formula  space group  method  heat of formation [eV atom⁻¹]  experiment
Th₂IrCl₂  P3̄m1, #164  r²SCAN+rVV10  -1.76  -
Mg₃Cr₂O₆  C2/m, #12  r²SCAN+U  -2.69  -
BaP2  C2/c  r²SCAN+rVV10  -0.99  -
Cs₂PbZnF₆  Fm3̄m, #225  r²SCAN+rVV10  -2.81  -
CrVTeBr₃  Pm, #6  r²SCAN+U+rVV10  -0.76  -
KBe₂(BO₃)F₂ (KBBF)  R3̄c, #167  r2SCAN  -3.04  -
OsB (osmium monoboride)  I4/mmm, #139  r2SCAN  0.48  -
Sr₂₄P₁₃N₃₅  Cm, #8  HSE06  -1.02  -
Li5Co3H12  Im-3m  PBE  -0.24  -
BeAl₂O₄ (beryllium aluminate)  Fd3̄m, #227  PBE0  -3.05  BeAl2O4 (orthorhombic, Pnma): formation enthalpy -2301.2 kJ/mol (298 K)
LiGeI₃  P3m1, #156  r²SCAN+rVV10  -0.68  -
Li4ZnFe3O8  R-3m  r2SCAN  -1.81  -